First-principles data

1. ordered Ba0.5Sr0.5Pb3(10-11) (#166): r2SCAN surface energy per unit area 0.4 J m-2
2. wurtzite-derived Mg2SbN3(110): r2SCAN surface energy per unit area 1.8 J m-2